First-principles data

Formula & Symmetry & Case & Functional & Remark & net magnetization [μ_B/atom] \\
\hline
Fe2Mn3Pt2Ni & Pmm2, orthorhombic & - & DFT (r2SCAN) & - & 2.3 \\
PuSe2 & P4/nmm, tetragonal & +1% biaxial strain in the (001) plane & optB86b-vdW & - & 1.6 \\
Co2PdCu2 & C2/m, monoclinic & - & DFT (PBEsol) & - & 0.7 \\
Mn2FePtPd2 & P4mm, tetragonal & +3% uniaxial strain along [110] & r2SCAN+rVV10 & not the ground state & 2.1 \\
MnFePtNi5 & P4/mmm, tetragonal & - & DFT (PBEsol) & - & 1.2 \\
KFeO3 & Pm-3m, cubic & on the lattice of KOsO3 & r2SCAN+SOC & - & 0.9 \\
Cu2CrGaO4 & P-3m1, trigonal & spins parallel & BLYP & - & 0.4 \\
H2Mn2O3 & P-3m1, trigonal & - & DFT (LDA) & not the ground state & 1.4 \\
YMn2B2 & I4/mmm, tetragonal & - & hybrid DFT (HSE06) & - & 0.9 \\
Ir12Co2Ni & I4/m, tetragonal & -0.8% biaxial strain in the (001) plane & PBEsol+SOC & - & 0.2 \\
Cr3GaHfSe8 & R3m, rhombohedral & spins up-up-down & hybrid DFT (HSE06) & - & 0.2 \\
Ba2NiO4 & Fd-3m, cubic & - & DFT (PBEsol) & - & 0.6 \\
Mn3Se4 & Fd-3m, cubic & on the lattice of Ni3Se4 & optPBE-vdW & - & 1.2 \\
Cr4Cu2CN & Pmm2, orthorhombic & -0.75% uniaxial strain along [001] & DFT (PBEsol) & - & 0.0 \\
Fe2Co5Ni & I4/mmm & -1% uniaxial strain along [001] & DFT (PBEsol) & - & 1.7 \\
MnN2O2 & P-3m1 & - & hybrid DFT (HSE06) & - & 0.6 \\
Zr2WVS8 & Pmm2, orthorhombic & - & rev-vdW-DF2 & - & 0.1 \\
Mg2Mn2S3Te & Cm, monoclinic & spins up-up-down & DFT (r2SCAN) & - & 0.4 \\
TiFeSe2F2 & Pm, monoclinic & - & hybrid DFT (HSE06) & - & 0.7 \\
Sr2CoB2O6 & C2/m & - & WC & - & 0.3 \\
FeMn2PtNi4 & Pmmm, orthorhombic & - & r2SCAN+rVV10 & not the ground state & 1.7 \\
HfCrRuAl & F-43m, cubic & +2.4% biaxial strain in the (111) plane, other dimensions held & r2SCANh & - & 0.8 \\
paramelaconite (Cu4O3) & - & -0.75% uniaxial strain along [100] & DFT (PBEsol) & - & 0.1 \\
V3Mn2ReCo3Pt3 & P-1, triclinic & +0.75% biaxial strain in the (100) plane & DFT (PBEsol) & doubtful & 0.3 \\
Co2In & P6_3/mmc, hexagonal & - & DFT (PBEsol) & - & 0.7 \\
ErZrCo2 & P4/mmm, tetragonal & - & hybrid DFT (HSE06) & - & 1.1 \\
HfFeGa2 & Cmcm, orthorhombic & - & hybrid DFT (HSE06) & - & 0.6 \\
TaFeIrNi & Pmmm, orthorhombic & - & DFT (LDA) & - & 0.3 \\
Co4PdPt3 & Cm & +1.5% shear strain between [100] and [010] & DFT (PBEsol) & - & 1.1 \\
ZrMnZn3Hg & R3m, rhombohedral & +2.4% uniaxial strain along [0001], other dimensions held & MVS & - & 0.3 \\
CoV & Pm-3m & +0.5% uniaxial strain along [110] & PBEsol+SOC & - & 0.9 \\
Ca3RuFe2O9 & P4/mmm, tetragonal & on the lattice of Sr3RuFe2O9 & DFT (r2SCAN) & - & 0.7 \\